formula	space group	system	method	remark	result
Zr48Si15As	P1	arsenic dissolved at low concentration	r²SCAN	-	dopant solution energy -3.51 eV; dopant solution enthalpy ΔH_sol at the solid solubility limit -0.18 eV; volume change per dopant atom 0.3 Å3; E_b (solute–vacancy) -0.02 eV
Ni15CuSi24	P3m1	copper dissolved at low concentration	r²SCAN	-	dopant solution energy 0.37 eV; dopant solution enthalpy ΔH_sol at the solid solubility limit 0.45 eV; volume change per dopant atom 2.6 Å3; E_b (solute–vacancy) -0.06 eV
MgPt15Si8	I-4m2	magnesium dissolved at low concentration	r²SCAN	with the Mg on Si	dopant solution energy -1.28 eV; dopant solution enthalpy ΔH_sol at the solid solubility limit 0.64 eV; volume change per dopant atom 4.0 Å3; E_b (solute–vacancy) -0.23 eV
Sc8WIn23	P4/mmm	tungsten dissolved at low concentration	r²SCAN	-	dopant solution energy 1.71 eV; dopant solution enthalpy ΔH_sol at the solid solubility limit 1.71 eV; volume change per dopant atom -16.1 Å3; E_b (solute–vacancy) -0.29 eV
CoAl31	Pm-3m	dilute Co solute	r²SCAN	-	dopant solution energy -0.45 eV; dopant solution enthalpy ΔH_sol at the solid solubility limit 1.10 eV; volume change per dopant atom -10.7 Å3; E_b (solute–vacancy) -0.03 eV
La27MgIr17	P1	magnesium dissolved at low concentration	r²SCAN	with the Mg on La	dopant solution energy -0.57 eV; dopant solution enthalpy ΔH_sol at the solid solubility limit -0.21 eV; volume change per dopant atom -5.7 Å3; E_b (solute–vacancy) -0.03 eV
ordered Zr3Ge0.0625Si0.9375	P1	germanium dissolved at low concentration	r²SCAN	-	dopant solution energy -2.49 eV; dopant solution enthalpy ΔH_sol at the solid solubility limit -0.07 eV; volume change per dopant atom 1.7 Å3; E_b (solute–vacancy) 0.00 eV
ordered Ta0.0625Nb0.9375B	Cmm2	tantalum dissolved at low concentration	r²SCAN	-	dopant solution energy -1.02 eV; dopant solution enthalpy ΔH_sol at the solid solubility limit 0.00 eV; volume change per dopant atom -0.4 Å3; E_b (solute–vacancy) 0.05 eV
ordered TiGe0.0625Si1.9375	C2	germanium dissolved at low concentration	r²SCAN	-	dopant solution energy 0.32 eV; dopant solution enthalpy ΔH_sol at the solid solubility limit 0.32 eV; volume change per dopant atom 2.6 Å3; E_b (solute–vacancy) 0.15 eV
La27Ir17Au	P1	gold dissolved at low concentration	r²SCAN	-	dopant solution energy -1.34 eV; dopant solution enthalpy ΔH_sol at the solid solubility limit 0.17 eV; volume change per dopant atom 7.2 Å3
TiW31	Fm-3m	titanium dissolved at low concentration	r²SCAN	-	dopant solution energy -0.77 eV; dopant solution enthalpy ΔH_sol at the solid solubility limit -0.10 eV; volume change per dopant atom -0.5 Å3; E_b (solute–vacancy) -0.13 eV
Pt15GaB16	Cm	dilute Ga solute	r²SCAN	-	dopant solution energy 0.61 eV; dopant solution enthalpy ΔH_sol at the solid solubility limit 1.65 eV; volume change per dopant atom -0.4 Å3; E_b (solute–vacancy) 0.82 eV
Ag20Au15Ga	Pmm2	gallium dissolved at low concentration	r²SCAN	with the Ga on Ag	dopant solution energy -0.02 eV; dopant solution enthalpy ΔH_sol at the solid solubility limit 0.30 eV; volume change per dopant atom -1.4 Å3; E_b (solute–vacancy) 0.17 eV
Sc15SnGe32	Cm	tin dissolved at low concentration	r²SCAN	with the Sn on Ge	dopant solution energy 0.17 eV; dopant solution enthalpy ΔH_sol at the solid solubility limit 0.17 eV; volume change per dopant atom 7.5 Å3; E_b (solute–vacancy) 0.15 eV
SrW5B18	P3m1	strontium dissolved at low concentration	r²SCAN	with the Sr on B	dopant solution energy 5.20 eV; dopant solution enthalpy ΔH_sol at the solid solubility limit 8.00 eV; volume change per dopant atom 12.9 Å3; E_b (solute–vacancy) 1.55 eV
Ta11PdSi24	C2	dilute Pd solute	r²SCAN	with the Pd on Si	dopant solution energy 0.57 eV; dopant solution enthalpy ΔH_sol at the solid solubility limit 1.48 eV; volume change per dopant atom 5.3 Å3; E_b (solute–vacancy) -0.04 eV
La27Ir17Zn	P1	zinc dissolved at low concentration	r²SCAN	with the Zn on La	dopant solution energy -0.56 eV; dopant solution enthalpy ΔH_sol at the solid solubility limit -0.11 eV; volume change per dopant atom -3.1 Å3; E_b (solute–vacancy) 0.00 eV
LaV47N24	Cm	lanthanum dissolved at low concentration	r²SCAN	-	dopant solution energy 4.65 eV; dopant solution enthalpy ΔH_sol at the solid solubility limit 5.14 eV; volume change per dopant atom 16.3 Å3; E_b (solute–vacancy) 1.64 eV
Sc7CrB16	P6/mmm	chromium dissolved at low concentration	r²SCAN	-	dopant solution energy -0.95 eV; dopant solution enthalpy ΔH_sol at the solid solubility limit 0.71 eV; volume change per dopant atom -7.7 Å3
MgTi11B24	R-3m	magnesium dissolved at low concentration	r²SCAN	-	dopant solution energy -0.17 eV; dopant solution enthalpy ΔH_sol at the solid solubility limit 0.37 eV; volume change per dopant atom 1.9 Å3; E_b (solute–vacancy) -0.23 eV
Ta24W7Ga	Fm-3m	gallium dissolved at low concentration	r²SCAN	with the Ga on Ta	dopant solution energy -0.38 eV; dopant solution enthalpy ΔH_sol at the solid solubility limit 0.52 eV; volume change per dopant atom -2.6 Å3
Sc15VC8	P3m1	dilute V solute	r²SCAN	-	dopant solution energy 0.32 eV; dopant solution enthalpy ΔH_sol at the solid solubility limit 0.58 eV; volume change per dopant atom -9.8 Å3; E_b (solute–vacancy) -0.25 eV
LiNb18Ga11	C2	dilute Li solute	r²SCAN	with the Li on Nb	dopant solution energy 0.96 eV; dopant solution enthalpy ΔH_sol at the solid solubility limit 1.35 eV; volume change per dopant atom -0.1 Å3; E_b (solute–vacancy) 0.54 eV
PdAg24Sn7	Imm2	palladium dissolved at low concentration	r²SCAN	with the Pd on Ag	dopant solution energy -0.71 eV; dopant solution enthalpy ΔH_sol at the solid solubility limit 0.30 eV; volume change per dopant atom -4.4 Å3; E_b (solute–vacancy) 0.03 eV
Nb18VGa11	C2	vanadium dissolved at low concentration	PBEsol	with the V on Nb	dopant solution energy 0.16 eV; dopant solution enthalpy ΔH_sol at the solid solubility limit 0.33 eV; volume change per dopant atom -3.7 Å3; E_b (solute–vacancy) 0.14 eV
Pd16SnSi15	Cm	dilute Sn solute	r²SCAN	-	dopant solution energy 0.52 eV; dopant solution enthalpy ΔH_sol at the solid solubility limit 0.52 eV; volume change per dopant atom 8.7 Å3; E_b (solute–vacancy) 0.24 eV
Mo24Si7P	Im-3	phosphorus dissolved at low concentration	r²SCAN	-	dopant solution energy -0.77 eV; dopant solution enthalpy ΔH_sol at the solid solubility limit 0.65 eV; volume change per dopant atom -1.2 Å3; E_b (solute–vacancy) 0.35 eV
Cu24Al7Pb	Imm2	lead dissolved at low concentration	r²SCAN	-	dopant solution energy 1.58 eV; dopant solution enthalpy ΔH_sol at the solid solubility limit 1.58 eV; volume change per dopant atom 12.2 Å3; E_b (solute–vacancy) 0.46 eV
W24Mo7Sb	Fm-3m	dilute Sb solute	r²SCAN	with the Sb on W	dopant solution energy 1.52 eV; dopant solution enthalpy ΔH_sol at the solid solubility limit 1.52 eV; volume change per dopant atom 3.3 Å3; E_b (solute–vacancy) 0.90 eV
Ti15ReSi16	Cm	rhenium dissolved at low concentration	r²SCAN	-	dopant solution energy 0.24 eV; dopant solution enthalpy ΔH_sol at the solid solubility limit 1.19 eV; volume change per dopant atom -4.2 Å3; E_b (solute–vacancy) 0.51 eV